First-principles data

We ran AM05 on CoCuRuTi3 (P4mm, #99) and found that its density of states N(E) averaged over approximately E_F ± 0.4 eV is 0.950 states/eV per atom.
When IrPt3Si8 (Pm-3m, #221) is calculated with vdW-DF2, the density of states N(E) averaged over approximately E_F ± 0.4 eV is 0.254 states/eV per atom.
We ran PBEsol+SOC on CoNi4Pd (P2/m, #10) and found that its density of states N(E) averaged over approximately E_F ± 0.4 eV is 1.442 states/eV per atom, its largest atomic spin magnetic moment is 1.849 μB and its maximum absolute local orbital moment is 0.102 μB.
When Nb3Se (Pm-3n, #223) is calculated with r2SCAN, the density of states N(E) averaged over approximately E_F ± 0.4 eV is 0.540 states/eV per atom, the isotropic shear modulus μ (Hill approximation) is 77.79 GPa, the polycrystalline Young's modulus (Hill) is 202.0 GPa, the elastic stiffness constant C11 is 271.7 GPa, the elastic stiffness constant C12 is 114.9 GPa and the elastic stiffness constant C44 is 77.38 GPa.